Computed values

r2SCAN+rVV10 gives the rhombohedral CaCN2 (01-12)/cubic ZnSe (100) interface a work of separation W_sep of 0.655 J/m2, a shortest distance across the interface of 2.10 Å and a dipole potential step across the interface of -1.58 eV.
r2SCAN+rVV10 gives the cubic AlP (110)/hexagonal CuAlO2 (10-10) interface a work of separation W_sep of 1.02 J/m2, a shortest distance across the interface of 1.85 Å and a dipole potential step across the interface of 0.690 eV.
r2SCAN+rVV10 gives the cubic AlSb (110)/cubic FeSi (110) interface a work of separation W_sep of 2.36 J/m2, a shortest distance across the interface of 2.37 Å and a dipole potential step across the interface of -0.897 eV.
r2SCAN+rVV10 gives the V (110)/TiO2-terminated SrTiO3 (001) (cubic perovskite structure) interface (remark: this method failed a lab check: a work of adhesion's change between two substrates) a work of separation W_sep of 3.05 J/m2, an adhesion energy Wad (capped at twice the metal's surface energy) of 3.05 J/m2 and an equilibrium contact angle of 87.5 °.
r2SCAN+rVV10 predicts that the monoclinic InNbO4 (010)/hexagonal GaN (10-10) interface has a work of separation W_sep of 2.22 J/m2, a shortest distance across the interface of 1.91 Å and a dipole potential step across the interface of -0.728 eV.
r2SCAN+rVV10 gives the cubic Co2MnSi (110)/perovskite CaSnO3 (100) interface (remark: this method failed a lab check: work of separation) a work of separation W_sep of 1.84 J/m2.
r2SCAN+rVV10 predicts that the fcc Au (111)/trigonal CaMg2As2 (0001) interface (remark: this method failed a lab check: work of separation) has a work of separation W_sep of 1.39 J/m2.
r2SCAN+rVV10 predicts that the cubic LiCl (100)/orthorhombic CsS (010) interface, coincidence cell 3 has a work of separation W_sep of 0.215 J/m2, a shortest distance across the interface of 2.46 Å and a dipole potential step across the interface of 0.452 eV.
r2SCAN+rVV10 predicts that C2/c YNbO4(010) on 4H SiC(11-20) has a work of separation W_sep of 2.96 J/m2, a shortest distance across the interface of 1.68 Å and a dipole potential step across the interface of -0.928 eV.
r2SCAN+rVV10 gives F-43m ZnTe(110) on Pnma LaYO3(001) a work of separation W_sep of 1.24 J/m2 and a shortest distance across the interface of 1.94 Å.
r2SCAN+rVV10 gives the cubic Ca (100)/cubic Laves phase HfMo2 (100) interface a work of separation W_sep of 2.33 J/m2, a shortest distance across the interface of 3.04 Å and a work function difference (Ca minus HfMo2) of -0.892 eV.
r2SCAN+rVV10 predicts that P63/mmc TaS2(0001) on F-43m ZnS(100) (remark: this method failed a lab check: work of separation) has a work of separation W_sep of 0.361 J/m2.